- FePd (11-20) in #166, 6.8 Å slab: r2SCAN total magnetic moment per atom 1.76 μB per atom
- TiClF (11-20) in #194, 4.0 Å slab: r2SCAN total magnetic moment per atom 0.67 μB per atom
- VAlBi in P3112: PBE total magnetic moment per atom 0.24 μB per atom
- MnFePdSi, (110) film, about 8 Å thick, with Cu for the outermost Fe: r2SCAN total magnetic moment per atom 1.22 μB per atom
- Ti₃CuAl₂ in #10: LDA total magnetic moment per atom 0.00 μB per atom
- HfTaTiRuO₈ in #2: HSE06 total magnetic moment per atom 0.08 μB per atom
- HfTiV₂O₈ in #3: PBE total magnetic moment per atom 0.17 μB per atom
- MoRu in #221: PBE total magnetic moment per atom 0.31 μB per atom
- Ni in #225: PW91 (remark: doubtful) total magnetic moment per atom 0.59 μB per atom; vs expt.: saturation moment per atom = 0.62 μB (0 K)
- CoCu₃ (111) in #221, 8.2 Å slab: PBEsol total magnetic moment per atom 0.33 μB per atom
- Mn9InGa2 in P-62m: PBEsol (remark: doubtful) total magnetic moment per atom 0.35 μB per atom
- Fe₃Pt, (111) film, thickness ≈ 11 Å: LDA total magnetic moment per atom 1.95 μB per atom
- InTiF4 in P-43m, (110) surface, 7.3 Å film: PBEsol total magnetic moment per atom 0.17 μB per atom
- CsCl-type CoSi in Pm-3m, (110) surface, 7.8 Å film: PBE total magnetic moment per atom 0.20 μB per atom
- L12 Fe₃Ge (111), 6.2 Å slab: PBE total magnetic moment per atom 1.67 μB per atom
- PdNi, (110) film, about 9 Å thick ({100} on the underlying cubic axes), with Pt for the outermost Pd: r2SCAN total magnetic moment per atom 0.67 μB per atom